First-principles data

Crystal	Space group	Functional	ΔE_mix vs. Cm Al₂InB₃Sb₆ and Cm Al₂InB₃As₆ [meV/atom]
Al₂InB₃Sb₅As	P1	r²SCAN	-41.24